Calculated properties

rev-vdW-DF2 run on RuCl4(g) + 4 Al(CH3)3(g) → Ru(s) + 4 Al(CH3)2Cl(g) + 4 CH3(g) (remark: this method missed its lab check, putting depositions too far uphill) finished: reaction energy (electronic) = 0.46 eV, ΔrG at 200 °C, pi = 1 bar for every gas = -1.85 eV, ΔrG at 300 °C, pi = 1 bar for every gas = -2.26 eV, ΔrG at 400 °C, pi = 1 bar for every gas = -2.67 eV